DFT results

bare buckled-dimer Ge(100)-p(2×2) vs a-SiO2 (4.1 OH/nm²), initial uptake of methylsilane with no inhibitor, at 10 Pa precursor; transition-state theory on r2SCAN+rVV10 (no better than guessing on published processes) (remark: this method missed its lab check on sticking probabilities; first steps on ideal surfaces, not a film's selectivity; one patch of a glass that a learned potential made; the limits are for a further step that takes 1 s or no time; the slab has a lower form; this approach missed its lab check on selectivity); lower limit of log10 of the uptake rate on bare Ge over that on SiO2 (500 °C) 4.7; lower limit of log10 of the uptake rate on bare Ge over that on SiO2 (600 °C) 2.9; upper limit of log10 of the uptake rate on bare Ge over that on SiO2 (500 °C) 6.4; upper limit of log10 of the uptake rate on bare Ge over that on SiO2 (600 °C) 5.8